Computed values

Crystal & System & Functional & Remark & Result \\
\hline
unsupported monolayer h-BN & one impact of a neutral 25 eV Ne atom, incident along the normal, aimed at a point 0.1 Å from the highest B atom, on a line that passes 0.10 Å from B at the top and 1.38 Å from N at the top, slab at 0 K & r2SCAN molecular dynamics & not checked against measurements; one trajectory, not a mean & number of substrate bonds left broken 0.00 \\
bare Si(100), with buckled dimers (p(2×2)) & one impact of a neutral 25 eV Kr atom, incident along the normal, aimed at a point 0.1 Å from the highest Si atom, on a line that passes 0.10 Å from Si at the top and 1.82 Å from Si 1.4 Å below the top, slab at 0 K & r2SCAN molecular dynamics & not checked against measurements; not converged with the k-mesh; one trajectory, not a mean & number of the slab's original bonds that stay broken between surviving atoms after relaxing 3; number of new bonds in the slab between the atoms that remain, after relaxing 9 \\